According to PBEsol's harmonic phonons, and in part a learned potential's expansion of a structure that it relaxed and DFT didn't, K2S (Fm-3m) has a zero-point renormalization of the band gap of -259 meV, a band gap renormalization at 300 K relative to the static lattice of -475 meV and a bandgap temperature coefficient dE_g/dT at 300 K of -1.033 meV/K.
At the PBEsol's harmonic phonons, and in part a learned potential's expansion of a structure that it relaxed and DFT didn't level, cubic perovskite rubidium magnesium fluoride shows a zero-point renormalization of the band gap of -762 meV, a band gap renormalization at 300 K relative to the static lattice of -1074 meV and a bandgap temperature coefficient dE_g/dT at 300 K of -1.816 meV/K.